Calculated properties

When ordered LuNiGe0.5Si0.5 (P-6m2, #187) is calculated with HSE06 (remark: doubtful: it includes the strain energy of another functional's geometry), the E_form is -0.78 eV per atom.

When ordered K2Si0.5Ge0.5Sb2 (I222, #23) is calculated with AM05, the E_form is -0.28 eV per atom.

We ran PET-MAD-S 1.6 (machine-learned potential) on gallium(III) phosphide (Pa-3, #205) and found that its E_form is -0.33 eV per atom. When GaP (sphalerite, F-43m) is measured, the formation enthalpy is -24.9 kcal/mol (298 K, from cell with black phosphorus, emf).

We ran r²SCAN on ordered AlAs0.6Sb0.4 (Imm2, #44) and found that its E_form is -0.45 eV per atom.

We ran PBEsol on CoAuAgIn2 (P3m1, #156) and found that its E_form is 0.06 eV per atom.

When MgCu2GeTe3Se (Cm, #8) is calculated with PET-OMAD-S (machine-learned potential), the E_form is -0.28 eV per atom.

We ran LDA on Ga2SnSiSe2 (R3m) (remark: doubtful: it includes the strain energy of another functional's geometry) and found that its E_form is -0.22 eV per atom.

We ran LDA on LaScAg2F8 (I4/mmm, #139) (remark: doubtful: it includes the strain energy of another functional's geometry) and found that its E_form is -3.09 eV per atom.

We ran r²SCAN on Pt2Ni3 (R-3m, #166) and found that its E_form is -0.05 eV per atom.

We ran PBEsol on KYRuH6 (F-43m) and found that its E_form is -0.45 eV per atom.

When CuHg2GaS4 (I-4, #82) is calculated with r2SCAN+rVV10+SOC, the E_form is -0.53 eV per atom.

When Nb2PtCu (I4/mmm, #139) is calculated with PBEsol, the E_form is -0.29 eV per atom.